Calculated properties

We ran ωB97X-D3(BJ) on the vapor-phase oxidative addition (OA) step Pt(PF₃)₃ + CH₃CH₂I → Pt(C₂H₅)I(PF₃)₃ (remark: the path may end in a higher isomer of the product) and found that its Hirshfeld atomic charge q(Pt) in the product is 0.15 e. We ran ωB97X-D3(BJ) on the vapor-phase oxidative addition (OA) step Pt(PF₃)₃ + HI → PtHI(PF₃)₃ (remark: the path may end in a higher isomer of the product) and found that its Hirshfeld atomic charge q(Pt) in the product is 0.09 e.